Simulation summary

Crystal, Symmetry, Case, Functional, Remark, Result
PbHgSeTe, "P6_3mc, no. 186", "2D form, thickness of 2 layers", PBE+D3, doubtful: the gap is so narrow that the bands may be crossed or inverted, theoretical minimum direct energy gap 0.329 eV
SnGe2Sb6Se6Te6, -, sheet, HSE06@PBE, -, theoretical electronic band gap 0.96 eV
HfMoSi(001) slab, "Pnma, no. 62", slab thickness = 8.2 Å, SevenNet-0 (machine-learned potential), -, specific surface energy 2.27 J m⁻²
Hg2ZnSTe2(010) slab, "Imm2, no. 44", slab thickness = 6.6 Å, PBE+D3, -, theoretical electronic band gap 0.60 eV
Ba3CdO4, "Pm-3m, no. 221", -, GGA-PBEsol, doubtful: it includes the strain energy of another functional's geometry, enthalpy of formation -2.03 eV atom⁻¹
MoN, Amm2, "W substituting for Mo, under -3% of biaxial strain in the (10-10) plane, 25% W", DFT-LDA, -, density of states within about 0.4 eV of the Fermi energy 0.510 states/eV per atom
Ca2Cu6P5, "Fmmm, no. 69", "hafnium atom occupying a calcium lattice site (Hf_{Ca}), substituted fraction x = 1/4", GGA-PBEsol, doubtful: it relaxed to a cell whose proportions differ from the given one's by over 8%, density of states within about 0.4 eV of the Fermi energy 0.242 states/eV per atom
monoclinic ZrO2, "P2_1/c, no. 14", "neutral oxygen monovacancy (V_{O}) (4-fold site), oxygen-rich, 24 atoms/cell", r²SCAN+D3(BJ)-ATM, -, defect formation energy 6.57 eV
ordered Ga0.5Al0.5As, "Cm, no. 8", -, GGA-PBEsol, -, enthalpy of formation -0.36 eV atom⁻¹
ordered Cd0.5Zn0.5S0.75Te0.25, "Pmm2, no. 25", "neutral zinc monovacancy (V_{Zn}) (next to 2 S and 2 Te), supercell size: 32 atoms, reference: pure elements", SevenNet-l3i5 (machine-learned potential), -, defect formation energy 1.82 eV
ordered ZnS0.4Se0.4Te0.2, "R3m, no. 160", -, MACE-MPA-0 (machine-learned potential), -, lowest zone-center optical phonon frequency (negative if imaginary) 32.41 cm^-1
ordered NbAs0.75P0.25, "C2, no. 5", -, PET-MAD-S 1.6 (machine-learned potential), -, Hill-averaged shear modulus GH 90.31 GPa; aggregate Young's modulus Y (VRH) 227.9 GPa; Hill-averaged Poisson ratio 0.262; polycrystalline P-wave velocity 6.071 km s⁻¹; aggregate shear-wave velocity VS 3.449 km s⁻¹; Debye temperature derived from elastic moduli 442.7 K
Fe4Co3NiAl8, "Pm-3m, no. 221", -, GGA-PBE, doubtful, density of states within about 0.4 eV of the Fermi energy 0.619 states/eV per atom
Nb2Cr2CN, P4mm, -, PET-OMat-S (machine-learned potential), without LO-TO splitting, highest optical phonon frequency at Γ 602 cm^-1
CdCaPCl, "P-6m2, no. 187", -, PBE+D4, -, theoretical electronic band gap 0.38 eV
CuTe, -, "chlorine atom occupying a tellurium lattice site (Cl_{Te}) in a sheet, 25% Cl-doped", rSCAN, -, density of states within about 0.4 eV of the Fermi energy 0.500 states/eV per atom